DFT results

When AgZnCdGaTe<sub>4</sub> (Pm) is calculated with DFT (PBEsol), the bulk modulus is 45 GPa.
We ran DFT (PBEsol) on MgCd<sub>2</sub>Sc<sub>6</sub>In<sub>3</sub> (C2/m) and found that its transverse speed of sound in a polycrystal is 2.458 km/s and its elastic Debye temperature is 293.9 K.
We ran DFT (r2SCAN) on S-site Ga in Ag<sub>2</sub>SO<sub>3</sub> (P2<sub>1</sub>/c) (1 in every 8 substituted) and found that its net spin moment of the cell is 1 μB and its largest spin moment on one atom is 0.245 μB.
When RbTlO (C2/m) is calculated with SevenNet-l3i5 (machine-learned potential), the formation energy is -0.96 eV/atom.
We ran DFT (r2SCAN) on SrCa<sub>3</sub>Sn<sub>2</sub>O<sub>8</sub> (Amm2) and found that its formation energy is -2.62 eV/atom.
When Ti-site Pb in antiferrodistortive SrTiO<sub>3</sub> (1 in every 8 substituted) is calculated with DFT (PBEsol), the substitution energy is 8.13 eV.
When Sc2NiPtCu2Sn2 (P-4m2) is calculated with DFT (PBEsol), the volume is 16.0 Å³/atom.
We ran N12 on a neutral Ni antisite on the Bi site in Ni<sub>3</sub>In<sub>2</sub>Bi (P-6m2) (vs. pure elements, 36 atoms/cell) (remark: doubtful: it includes the strain energy of another functional's geometry) and found that its formation energy is 1.07 eV.
We ran DFT (PBEsol) on a neutral Al vacancy defect (site 6 of 9) in Ni<sub>2</sub>Ag<sub>2</sub>Cu<sub>2</sub>Al<sub>9</sub> (P3m1) (45-atom simulation cell) and found that its density of states within about 0.4 eV of the Fermi level is 0.218 states/eV per atom.
When a free-standing 2D crystal of Sn<sub>2</sub>SSe<sub>3</sub> (R-3m) (2-layer slab) is calculated with rev-vdW-DF2, the calculated band gap is 0.43 eV.
When Rh-site Fe in BaRh<sub>3</sub>B<sub>2</sub> (P6/mmm) (1 in every 18 substituted) is calculated with hybrid DFT (HSE06), the substitution energy is 2.63 eV.
When Nb-site Ta in Sr<sub>2</sub>AlNbO<sub>6</sub> (Fm-3m) (1 in every 4 substituted) is calculated with PET-OMat-S+D3(BJ) (machine-learned potential), the substitution energy is -1.28 eV.
We ran DFT (r2SCAN) on a (010) thin film of SiS<sub>2</sub> (~12 Å thick, outermost S replaced by O) and found that its ionization potential is 7.23 eV.
We ran HISS on the (010) surface of La2InGe (Amm2) (13.9 Å film) and found that its density of states within about 0.2 eV of the Fermi level is 0.772 states/eV per atom.
We ran DFT (PBEsol) on Co<sub>2</sub>ZnAl<sub>3</sub>(101) (P4/mmm) (thickness t = 10.9 Å) and found that its calculated band gap is 0.00 eV.
We ran SevenNet-0 (machine-learned potential) on the (101) surface of Co4NiAl5 (P4/mmm) (11.0 Å film) and found that its surface energy is 2.38 J/m2.
We ran r2SCAN+rVV10 on a sheet of ZrPtSSe3 (Cm) (1 layer) and found that its calculated smallest direct gap is 0.997 eV.
When CaMnF<sub>6</sub>(100) (C2/m) (thickness t = 3.9 Å) is calculated with hybrid DFT (HSE06), the mean distance to the nearest neighbour is 1.852 Å, the distance between the film's outermost nuclei is 3.446 Å and the shortest distance between two atoms is 1.755 Å.
We ran DFT (r2SCAN) on V<sub>5</sub>GaAl<sub>2</sub>(100) (I4/mmm) (thickness t = 5.5 Å) and found that its work function is 4.55 eV.
We ran DFT (r2SCAN) on RuPt<sub>3</sub>Cu<sub>2</sub>Al<sub>2</sub> (Fmmm) and found that its density of states within about 0.4 eV of the Fermi level is 0.451 states/eV per atom.
When a neutral Al vacancy defect in TiPt<sub>2</sub>Al (P4/mmm) (vs. pure elements, 32 atoms/cell) is calculated with DFT (r2SCAN), the formation energy is 1.15 eV.
When Hg<sub>4</sub>Mg<sub>6</sub>S<sub>2</sub>TeSe<sub>7</sub> (Pm) is calculated with r2SCANh (remark: doubtful: it includes the strain energy of another functional's geometry), the energy of mixing from Hg2Mg3SSe4 and Hg2Mg3STe4 in the R3m structure is -15.55 meV/atom.
When CoRu<sub>2</sub>PtNi<sub>3</sub> (Imm2) is calculated with DFT (PBEsol), the formation energy is 0.09 eV/atom.
We ran SOGGA on Nb<sub>5</sub>Te<sub>4</sub>(101) (I4/m) (thickness t = 10.3 Å) (remark: doubtful: it includes the strain energy of another functional's geometry) and found that its surface energy is 1.49 J/m2.